Al(CH3)2 adsorbed on Al-terminated θ-CuAl2(001) precovered with 1.1 iPr-amd per nm² (1.83 nm² cell, iPr-amd: N,N'-diisopropylacetamidinate) was studied in r2SCAN+rVV10//rev-vdW-DF2 (remark: the same calculation in rev-vdW-DF2 missed its lab check on clean surfaces), where its formation energy w.r.t. Al(s) + CH4(g) + H2(g) equals 0.82 eV.
SiClCH2CHCH2 adsorbed on Co/Si-terminated CoSi2(110) was studied in rev-vdW-DF2 (remark: this method missed its lab check; the surface itself rearranges), where its formation energy ΔEf with respect to gaseous CH4, SiH4, HCl and H2 equals 0.35 eV.
Within r2SCAN+rVV10//rev-vdW-DF2, CH3NC adsorbed at 15.3 Si nm⁻² precoverage on the Ni-terminated δ-Ni2Si(100) surface (axes b<a<c) (A = 1.05 nm²) (remark: the same calculation in rev-vdW-DF2 missed its lab check on clean surfaces) is found to have a formation energy taking CH4(g), NH3(g) and H2(g) as reference states of 3.07 eV and a ΔΔE_ads vs. clean surface (positive = weaker binding) of 0.40 eV.
Within r2SCAN+rVV10, an O vacancy near the interface of amorphous Al2O3 on monolayer MoS2 (site with bonds to 3 Al in the amorphous Al2O3 layer, 3.7 Å from interface 1, EF at the top of the monolayer MoS2 valence band, with respect to O2 molecules) (remark: one site in one model; not converged with the cell's size; not checked against measurements) is found to have a formation energy of the defect with charge q = +1 of 4.85 eV.
OH on the (211) surface of iridium precovered with 9.1 oxygen atoms per nm² (A = 1.09 nm²) was studied in optB88-vdW//rev-vdW-DF2 (remark: the same calculation in rev-vdW-DF2 missed its lab check on clean surfaces; the layer rearranges into a higher form than its reference, and a lower one may exist; the layer has a lower arrangement that the search missed; the search may have missed a lower arrangement of the layer), where its energy of formation from H2O(g) and H2(g) equals 0.11 eV and its ΔΔE_ads vs. clean surface (positive = weaker binding) equals 0.82 eV.
the oxygen monovacancy in the near-interface region of HfO2/SiO2 on (001) Si0.75Ge0.25 under Si-matched in-plane strain (1.3 Å into the amorphous SiO2 from interface 1, the upper (001) face of Si0.75Ge0.25 against SiO2, at a site bonded to 2 Si, Fermi level at the VBM of Si0.75Ge0.25, against O2 molecules) was studied in HISS (remark: one site in one model; not converged with the cell's size; not checked against measurements), where its formation energy of the defect with charge q = +2 equals 6.97 eV and its formation energy of the defect with charge q = +1 equals 7.20 eV.
a silicon vacancy close to the Si(001)/Si2N2O interface (0.9 Å into the Si from interface 2, at a site bonded to 1 N + 1 O + 2 Si, Fermi level at the VBM of Si, against Si) was studied in HSE06 (remark: one site in one model; not checked against measurements), where its formation energy of the defect with charge q = +1 equals 2.56 eV.
Within HSE06, substitutional C on the Si site near the SiO2/4H-SiC(11-20) interface (2.0 Å into the amorphous SiO2 from interface 2, at a site bonded to 1 C + 3 O, Fermi level at the VBM of 4H-SiC, against graphite and Si) (remark: one site in one model; not converged with the cell's size; not checked against measurements) is found to have a formation energy of the defect with charge q = -2 of 12.89 eV.
Within optB88-vdW//rev-vdW-DF2, OOH on Ru(0001) with 1.3 hfac nm⁻² preadsorbed (1.59 nm² cell, hfac: hexafluoroacetylacetonate) (remark: the same calculation in rev-vdW-DF2 missed its lab check on clean surfaces) is found to have an energy of formation from H2O(g) and H2(g) of 2.40 eV.
interstitial O near the interface of SiO2 on Si0.75Ge0.25(001) strained to Si (8.5 Å into the Si0.75Ge0.25 from interface 1, bonded to 2 Si at charge 0, Fermi level at the VBM of Si0.75Ge0.25, against O2 molecules) was studied in HISS (remark: one site in one model; not converged with the cell's size; not checked against measurements), where its formation energy of the defect with charge q = 0 equals -3.03 eV.
indium interstitial near the heterointerface of an amorphous HfO2 film on amorphous In3GaZn2O8 (6.2 Å into the amorphous In3GaZn2O8 from interface 2, bonded to 6 O at charge +3, Fermi level at the VBM of amorphous In3GaZn2O8, against tetragonal In) was studied in HISS (remark: one site in one model; includes a wider rearrangement of the stack; the defect moves or rebonds away from this site; not converged with the cell's size; a hybrid's energy for a metal is a doubtful reference; not checked against measurements), where its formation energy of the defect with charge q = +3 equals -8.58 eV.
a Ga vacancy near the GaN(1-100)/SiO2 interface (6.2 Å into the GaN from interface 2, at a site bonded to 4 N, Fermi level at the VBM of GaN, against α-Ga) was studied in r2SCAN (remark: one site in one model; the defect moves or rebonds away from this site; not checked against measurements), where its formation energy of the defect with charge q = +3 equals 7.22 eV and its formation energy of the defect with charge q = +2 equals 7.27 eV.
a CH3CH(CH2)NC(CH2)NCH(CH3)CH3 surface species on NiSi(010) with Ni and Si in the outermost layer (axis lengths b < a < c) was studied in optB88-vdW//rev-vdW-DF2 (remark: the same calculation in rev-vdW-DF2 missed its lab check; the surface itself rearranges), where its formation energy taking CH4(g), NH3(g) and H2(g) as reference states equals 4.56 eV.
Ni(CH3C(O)CHC(CH2)O)(acac) adsorbed on Al-terminated Ni2Al3(10-11) (acac: acetylacetonate) was studied in optB88-vdW//rev-vdW-DF2 (remark: the same calculation in rev-vdW-DF2 missed its lab check), where its formation energy relative to Ni(s), CH4(g), H2O(g) and H2(g) equals 5.36 eV.
Within r2SCAN+rVV10//rev-vdW-DF2, SiH2Cl adsorbed on the silicon-terminated (112) face of tetragonal MoSi2 already covered with 5.6 iodine atoms per square nanometer (A = 1.24 nm²) (remark: the same calculation in rev-vdW-DF2 missed its lab check on clean surfaces; the surface itself rearranges; the layer rearranges into a higher form than its reference, and a lower one may exist; an adsorbed state may be short-lived; the search may have missed a lower arrangement of the layer) is found to have a formation energy taking SiH4(g), HCl(g) and H2(g) as reference states of -0.78 eV and a ΔΔE_ads vs. clean surface (positive = weaker binding) of 0.98 eV.
Within HSE06 (relaxed in HSE06), self-trapped holes (a peroxide at charge +2) in amorphous In-Zn oxide (In:Zn = 5:1) (on atoms within a few Å of an O site at the top of the valence band, originally bonded to Zn at 1.94 Å, In at 2.08 Å, In at 2.11 Å, Zn at 2.18 Å, Fermi level at the conduction band minimum, against the perfect film) (remark: a learned potential made the glass; not checked against measurements, and a related check on crystals missed; one site in one model) is found to have a formation energy at charge +2 of 0.81 eV.